DFT results

Compound; Space group; Case; Functional; Remark; Result
gaseous Ir(NMe2); -; name: (dimethylamido)iridium; binary-encounter-Bethe (BEB) theory on Hartree-Fock orbitals with an ωB97M-V threshold; "not checked against measurements; Hartree-Fock's electronic state may differ from DFT's"; "electron collisional ionisation rate coefficient in a Maxwellian plasma with kT_e = 2 eV 8.3e-16 m³/s; electron collisional ionisation rate coefficient in a Maxwellian plasma with kT_e = 3 eV 4.9e-15 m³/s; electron collisional ionisation rate coefficient in a Maxwellian plasma with kT_e = 5 eV 2.5e-14 m³/s; electron collisional ionisation rate coefficient in a Maxwellian plasma with kT_e = 10 eV 1.1e-13 m³/s"
bare, unpassivated (10-10) AlN; -; Cl atom (bonded to Al of the surface) of reacted SiMe3Cl (split into C3H9Si (on Al and N) and Cl (on Al)), coverage 1.08 per nm²; PBEsol ΔSCF on r²SCAN+rVV10 geometries; "not checked against measurements; other products may be lower"; Cl 2p3/2 binding energy shift relative to Cl bonded to Si in gas-phase trimethylchlorosilane -1.78 eV
low-density amorphous InGaZnO₄ (4.75 g/cm³); -; "H atom (neighbours Ga at 1.55 Å (which has 4 O); nearest O at 2.55 and 2.63 Å) at interstitial H (charge -1; as H on metal; nearest metals Ga at 1.6 Å, In at 2.6 Å, Zn at 2.7 Å, In at 3.4 Å and Ga at 3.6 Å)"; LAK on r²SCAN geometries; "such values missed their lab check, which had only other elements; a learned potential made the glass; usually not the lowest form at this charge"; "electric quadrupole coupling constant C_Q of the ²H nucleus 0.072 MHz; η (EFG) 0.10"
the reaction Mo(acac)* + O* → Mo(CH3C(O)CHC(CH2)O)* + OH* on Mo(321); -; acac: acetylacetonate; RPBE//rev-vdW-DF2; the barrier may be too low, as DFT didn't follow the whole path; transition-state energy relative to the separately adsorbed reactants 1.08 eV
Zn-Hf co-doped wurtzite AlN with 25% Zn and 25% Hf on the cation sites; -; stress-free, one quasi-random Al24Zn12Hf12N48 cell, uniform polarization reversal through the layered hexagonal structure; HSE06 on r²SCAN+rVV10 geometries; -; computed band gap (at the transition state) 2.09 eV
cubic NiAl; Pm-3m, No. 221; 0.2 at.% excess Al; r²SCAN + transition-state theory with r²SCAN vibrations; "this method missed its lab check on diffusion in compounds; a lower path may exist"; "local Arrhenius slope −kB ∂ln D/∂(1/T) at 300 °C for net-transport, non-tracer D of whole formula units 3.44 eV; log10[Df.u. (cm² s⁻¹)] for net mass transport of complete formula units, not tracer diffusion, at 100 °C -47.4; log10[Df.u. (cm² s⁻¹)] for net mass transport of complete formula units, not tracer diffusion, at 300 °C -31.3; log10[Df.u. (cm² s⁻¹)] for net mass transport of complete formula units, not tracer diffusion, at 400 °C -26.8; D0 for net transport of whole formula units (not tracer) 0.08 cm²/s; ΔV* for diffusion of whole formula units (net transport, not tracer) 1.35 atomic volumes"
Rh2P; Fm-3m; -; r2SCAN; not checked against measurements; contribution of closed hole sheets to the total Fermi surface area 100 %
beta-Si3N4; P63/m; Au on Si's site, net spin 1 μB at charge 0 and 0 μB at charge -1; HISS; the spin is unsure; "total mass-weighted distortion ΔQ (0/-1) 1.93 amu^½ Å; largest single-atom relaxation between charge states 0 and -1 0.16 Å"